Within RPBE//rev-vdW-DF2, CH3CH2I* decomposition to C2H5* and I* on the (0001) face of ruthenium carrying 2.5 acetylacetonate groups per square nanometer (1.59 nm² cell, acac: acetylacetonate) (remark: the clean surface's cell may differ in width) is found to have a ΔE_TS relative to the clean surface (gas-phase reference for both) of 1.60 eV.
Within r2SCAN+rVV10//rev-vdW-DF2, the reaction Rh(acac)(cod)* → Rh(acac)* + cod* on Rh(111) precovered with 4.5 C2H5 per nm² (1.57 nm² cell, acac: acetylacetonate, cod: 1,5-cyclooctadiene) (remark: the same calculation in rev-vdW-DF2 missed its lab check on clean surfaces' barriers; the clean surface's value is doubtful; the slab's lower magnetic state isn't used; it binds differently on the clean surface) is found to have a ΔE_TS relative to the clean surface (gas-phase reference for both) of 3.34 eV.